ZnCsP (P-6m2) (under uniaxial strain of -2.4% in the [1-100] direction) was studied in DFT (PBEsol), where its volume per atom equals 26.9 Å3/atom.
Within r2SCAN meta-GGA, Ga2In2SeTe3 (R3m) is found to have a ΔH_f of -0.33 eV atom⁻¹.